Computed values

Crystal & Symmetry & Theory & Remark & Fraction of the bulk semilocal band gap retained at the surface [%] \\
\hline
Ca$_7$MgCd$_2$O$_{10}$ & Cm, No. 8 & derived from a search for surface states (r²SCAN) & may differ on a face or cut of like energy & 93 \\
MgZnAl$_2$GeTe$_3$ & Pmm2, No. 25 & derived from a search for surface states (r²SCAN) & - & 45 \\
CuBe$_2$AlTe$_4$ & I$\bar{4}$, No. 82 & derived from a search for surface states (r²SCAN+rVV10) & - & 69 \\
Mg$_9$Sb$_2$AsN$_3$ & P4/mmm, No. 123 & derived from a search for surface states (r²SCAN+rVV10) & may differ on a face or cut of like energy & 73 \\
Mg$_6$ZnAlSbTe$_7$ & Pmn2$_1$, No. 31 & derived from a search for surface states (r²SCAN+rVV10) & - & 92 \\
CdSiP2 & Pna21 & derived from a search for surface states (r²SCAN) & may differ on a face or cut of like energy & 86 \\
Mg2ZnBeTe4 & Pc & derived from a search for surface states (r²SCAN+rVV10) & may differ on a face or cut of like energy & 99 \\
strontium orthosilicate & Pnma, No. 62 & derived from a search for surface states (r²SCAN) & may differ on a face or cut of like energy & 74 \\
InAlN$_2$ & Pna2$_1$, No. 33 & derived from a search for surface states (r²SCAN) & may differ on a face or cut of like energy & 66 \\
SiTe$_3$O$_8$ & Ia$\bar{3}$, No. 206 & derived from a search for surface states (r²SCAN) & a learned potential puts a cut that couldn't be used 0.29 J/m² lower & 45 \\
CaScAl$_3$O$_7$ & P2$_1$, No. 4 & derived from a search for surface states (r²SCAN) & may differ on a face or cut of like energy & 59 \\
CdZnBe2Te4 & Pc & derived from a search for surface states (r²SCAN+rVV10) & may differ on a face or cut of like energy & 99 \\
YAuO2 & P63/mmc & derived from a search for surface states (r²SCAN) & - & 95 \\
InAlO$_3$ & R3c, No. 161 & derived from a search for surface states (r²SCAN) & - & 77 \\
zinc pyrophosphate & C2/c, No. 15 & derived from a search for surface states (r²SCAN) & - & 100 \\
Si$_2$O$_3$Cl$_2$ & I2$_1$3, No. 199 & derived from a search for surface states (r²SCAN+rVV10) & may differ on a face or cut of like energy; a learned potential puts a cut that couldn't be used 0.12 J/m² lower & 77 \\